Simulation summary

Compound; Space group; Case; Theory; Remark; Result; experiment
TaMoS4; P-6m2, No. 187; substitutional Cl on the S site (next to 3 Mo), sublattice concentration 1/16; DFT-LDA; doubtful: it includes the strain energy of another functional's geometry; substitution energy 0.45 eV; -
Ta; -; (111) film, about 10 Å thick, with Nb for the outermost Ta; DFT (PBE); -; density of states within about 0.2 eV of the Fermi level 1.214 states/eV per atom; -
HfTe2; P-3m1, No. 164; 2D sheet, 1-layer slab; r2SCAN meta-GGA; -; work function 4.78 eV; -
PbSiGe2; P3m1, No. 156; -; r2SCAN+SOC; -; density of states within about 0.4 eV of the Fermi level 0.117 states/eV per atom; -
RbNiCl3; P6_3/mmc, No. 194; -; DFT (PBEsol); not the ground state; "elastic constant C44 1.97 GPa; largest spin moment on one atom 1.411 μB; Poisson's ratio (Hill average) 0.348"; ordered moment = 1.5 μB (hexagonal, for Ni, 4.2 K)
SnMgO2; P2_1/m, No. 11; (010) facet, 3.5 Å thick film; HSE06@PBE; -; ionization energy 5.51 eV; -
FeNi2Br6; C2/m, No. 12; -; rev-vdW-DF2; -; volume 23.6 Å³ per atom; -
YScB4; Pmmm, No. 47; -; DFT-LDA; -; density of states within about 0.4 eV of the Fermi level 0.332 states/eV per atom; -
Al2PAs; P3m1; (11-20) surface, 6.0 Å film; DFT (PBEsol); -; ionization energy 5.59 eV; -
ScBiO2S; P-6m2, No. 187; neutral O vacancy (4-fold site), 30-atom supercell; r2SCAN meta-GGA; -; "mean outward shift of the defect site's first shell of neighbours -0.052 Å; largest shift of a host atom 0.117 Å"; -
PtFe3; -; (111)-oriented film, approximately 8 Å thick, with Pd on the outermost Pt sites; DFT (PBEsol); -; "mean distance to the nearest neighbour 2.546 Å; height between the outermost atoms 6.431 Å; distance from a replaced site to the nearest atom of the rest of the film 2.599 Å"; -
NbReSi; P-62m; (10-10) surface, 11.9 Å film; RPBE; doubtful: it includes the strain energy of another functional's geometry; surface energy 2.50 J/m²; -
CdSnP2; P3m1, No. 156; (11-20) facet, 8.3 Å thick film; PET-OMat-S (machine-learned potential); -; surface energy 0.40 J/m²; -
Ba2SnTiO6; Fm-3m, No. 225; substitutional Hf on the Sn site, sublattice concentration 1/4; PET-OMat-S (machine-learned potential); -; substitution energy -5.93 eV; -
MgAl; R-3m, No. 166; (11-20) facet, 9.2 Å thick film; r2SCAN meta-GGA; -; density of states within about 0.2 eV of the Fermi level 0.373 states/eV per atom; -
SnSiO4; P2; N substituting for O (site 5 of 6), 4.17% N; PBE0; doubtful; computed widest gap near the Fermi level 3.513 eV; -
HfNbCN; R3m, No. 160; (11-20) facet, 9.6 Å thick film; DFT (PBE); doubtful; density of states within about 0.2 eV of the Fermi level 0.292 states/eV per atom; -
Cs2PdC2; P-3m1, No. 164; (11-20) facet, 8.6 Å thick film; HSE06 hybrid DFT; -; ionization energy 2.99 eV; -
SnSi2S2O4; P1, No. 1; -; PBE+D3; -; volume 17.5 Å³ per atom; -
RhSi; P2_1/c, No. 14; -; DFT (PBE); -; density of states within about 0.2 eV of the Fermi level 0.099 states/eV per atom; -
InGaAlN3; Imm2, No. 44; substitutional Si on the In site, sublattice concentration 1/5; DFT (PBEsol); -; "lattice constant a 3.245 Å; lattice constant b 3.248 Å; lattice constant c 13.65 Å; mean distance from the doped site to its 4 nearest neighbours 1.795 Å; change in volume per atom -2.521 %"; -
TaRuN; P4/nmm, No. 129; -; PET-OMat-S (machine-learned potential); without LO-TO splitting; highest zone-center phonon 578 cm⁻¹; -
H2Cd2O2BrCl; P3m1, No. 156; substitutional S on the Br site, with 11.1% sulfur; r2SCAN meta-GGA; -; "net spin moment of the cell 1 μB; largest spin moment on one atom 0.450 μB"; -
Mg2Hg2SeS3; Fmm2, No. 42; substitutional Sb on the S site (site 1 of 2), sublattice concentration 1/12; DFT (PBEsol); -; "computed widest gap near the Fermi level 0.214 eV; computed gap between filled and empty levels 0.000 eV"; -
MnP-type PdGe; Pnma; neutral Ge interstitial, 32-atom cell; DFT (PBEsol); -; largest shift of a host atom 1.997 Å; -
Hf2CN; P4/mmm, No. 123; (110) facet, 4.5 Å thick film; DFT (PBE); doubtful: it includes the strain energy of another functional's geometry; surface energy 1.87 J/m²; -
Ge2SnN4; R3m, No. 160; -; DFT (PBE); -; "shear modulus (Hill average) 117.5 GPa; Young's modulus (Hill average) 291.1 GPa; elastic constant C11 370.3 GPa; elastic constant C12 111.5 GPa; elastic constant C13 78.33 GPa; elastic constant C33 393.9 GPa"; -
Mg2SnZn3S3Se3; P31m, No. 157; (10-10) facet, 18.1 Å thick film; HSE06@PBE; -; electron affinity 3.26 eV; -
TiV3O8; Cmmm; Cl substituting for O (site 1 of 3), 1 in 16; DFT (PBE); -; "lattice constant a 6.393 Å; lattice constant b 7.083 Å; lattice constant c 5.810 Å; mean distance from the doped site to its 3 nearest neighbours 2.415 Å; change in volume per atom 8.214 %"; -
Ca3ZnCu2O6; P2/m, No. 10; neutral Zn-on-Cu antisite defect, 24-atom supercell; DFT (PBE); -; "mean outward shift of the defect site's first shell of neighbours 0.029 Å; largest shift of a host atom 0.038 Å"; -
KO3Cl phase II; R3m, No. 160; (11-20) facet, 8.6 Å thick film; r2SCAN meta-GGA; -; "mean distance to the nearest neighbour 1.752 Å; distance between the film's outermost nuclei 7.598 Å; shortest distance between two atoms 1.488 Å"; -
Sb2SSeTe; R3m, No. 160; 2D sheet, 1-layer slab; r2SCAN+D4; doubtful; ionization energy 5.63 eV; -